Q: What does r²SCAN on HSE06 geometries give for In on Si's site next to Sn on Si's site in diamond cubic Si (space group Fd-3m) (charge 0, spin 1/2, about C3v symmetry, nucleus: Si with 3 Si at 2.33 to 2.35 Å and 1 In at 2.51 Å, 4.14 Å from the atom with the most spin, mean of 3 alike)?
A: The net unpaired spin inside the atomic Voronoi polyhedron is 0.027 electrons.